Calculated properties

| Formula | System | Functional | Remark | ¹⁷O QCC (C_Q) [MHz] | Electric-field-gradient (EFG) asymmetry η |
|---|---|---|---|---|---|
| a-InGaZnO4 model prepared by cooling at 270 K/ps | O atom (bonded to 1 In and 3 Zn at 1.92 to 2.12 Å), quenched sample no. 3, free of defects | r²SCAN | such values missed their lab check; a learned potential made the glass | 2.44 | 0.82 |